First-principles data

HSE12s gives dhcp Pd (-1.6% uniaxial strain along [11-20]) (remark: without LO-TO splitting) a top optical phonon of 216 cm-1.
HSE06 hybrid DFT gives BaCaAg<sub>4</sub>Si<sub>4</sub> in Cmmm, No. 65 (remark: without LO-TO splitting) a top optical phonon of 420 cm-1.
DFT (PBEsol) gives SrPdAuSi2 in I-4m2 (remark: without LO-TO splitting) a top optical phonon of 354 cm-1.
DFT (PBEsol) predicts that Mg4Zn2Te3S3 in P1 (remark: without LO-TO splitting) has a top optical phonon of 343 cm-1.
DFT (PBEsol) gives Rh3CoGa2 in P-3m1 (remark: without LO-TO splitting) a top optical phonon of 229 cm-1.
HSEsol predicts that Tl2MgF4 in I4/mmm (remark: without LO-TO splitting) has a top optical phonon of 465 cm-1.
DFT (PBEsol) gives Zr<sub>3</sub>N<sub>2</sub> in R-3m, No. 166 (remark: without LO-TO splitting) a top optical phonon of 491 cm-1.
DFT (PBEsol) gives PtPdSi in P4/nmm, No. 129 (remark: without LO-TO splitting) a top optical phonon of 470 cm-1.